| crystal | symmetry | method | remark | mixing enthalpy (reference states: Sb and Ge, both in space group R-3m) [meV/atom] |
|---|---|---|---|---|
| GeSb3 | R-3m | HSE06 hybrid DFT | doubtful | 35.51 |